Calculations on Ag₈Hg₁₆In₇RuSe₃₂ (P1) with r2SCAN+rVV10 yield a cell volume per atom of 28 Å³/atom.

With r2SCAN+rVV10, we obtain for BaCa2Pt (Cmcm) a cell volume per atom of 35 Å³/atom.

Calculations on Cu₃S₃₆Ta₂₂ (Cm) with DFT (r2SCAN) yield a cell volume per atom of 18 Å³/atom.

With DFT (r2SCAN), we obtain for Nb₃Ta₅ (P4/mmm) a cell volume per atom of 18 Å³/atom.